Computed values

CoRh2O4 in Fd-3m, element: O, hole: whole
functional: r2SCAN+U, with a whole hole
r2SCAN+U O K-edge energy at the first inflection point: 531.0 eV
energy of the first peak in the r2SCAN+U O K-edge XANES: 531.5 eV
σ_abs at the first O K-edge peak (r2SCAN+U): 1.808 Mb
E_peak of the most intense O K-edge NEXAFS feature (r2SCAN+U): 531.5 eV